At the r2SCAN+rVV10 level, LaSbSiZn (space group P-4m2) shows a density of 6.21 g/cm³, an energy above competing phases of 82 meV/atom, a cohesive energy of 4.07 eV/atom and a states at Fermi level of 0.21 per eV per atom.

According to r2SCAN+U, Al3Be2CoO8 (space group P2_1/c) (spin polarization neglected) has an energy of formation of -2.93 eV per atom.

At the r2SCAN+rVV10 level, RhNb2O7 (space group P1) shows an energy of formation of -2.27 eV per atom.

At the PBEsol with the coupling to phonons level, orthorhombic CoP shows a Sommerfeld coefficient γ of 2.97 mJ/(mol K²).

At the G₀W₀@HSE06 with spin-orbit coupling level, InIrSr (space group P4/nmm) (start: HSE06) shows a margin of the class by G0W0 of 0.42 eV, an inversion energy by G0W0 (negative if inverted) of 0.42 eV and a lasting inversion energy by G0W0 of 0.42 eV.

According to DFT (r2SCAN), CoSi2Sn (space group P2_1/c) has a volume of 16.6 Å³ per atom.

At the PET-OMat, harmonic, on a structure that the potential relaxed and DFT didn't level, Y4ZrSi (space group Pbcm) shows a lowest optical phonon at Γ (negative if imaginary) by a learned potential of 13 cm⁻¹, a highest phonon at Γ without the LO shift by a learned potential of 277 cm⁻¹, a lowest phonon among the waves that double the cell (negative if imaginary) by a learned potential of 6 cm⁻¹, a most imaginary phonon (negative, or 0 if there is none) by a learned potential of 0 cm⁻¹, a top of the phonon spectrum by a learned potential of 277 cm⁻¹ and a mean phonon frequency by a learned potential of 132 cm⁻¹.

At the DFT (r2SCAN) level, BaCaS2 (space group R-3m) shows a density of 3.60 g/cm³, an energy above competing phases of 52 meV/atom and a cohesive energy of 4.90 eV/atom.

According to DFT (r2SCAN), the (011) InLi5O4 surface (space group Pmmn) has a surface energy of 0.65 J/m².

According to hybrid DFT (HSE06), B22C7 (space group P1) has a calculated least direct gap of 4.39 eV.

At the DFT (r2SCAN) level, PtScSi (space group P-62m) shows an energy of formation of -1.22 eV per atom.

At the DFT (r2SCAN) level, VNiSb (space group P63/mmc) shows a largest atomic moment of 2.14 μB, a magnetisation of 0.00 T, a size of the spin polarisation at Fermi level of 0.00 % and a lead of parallel spins over the best other order of -161 meV per magnetic atom.